Calculated properties

| crystal | symmetry | functional | saturation magnetic polarisation Js [T] |
|---|---|---|---|
| F6PuRbTl2 | P2_1/c | r²SCAN+U | 0.27 |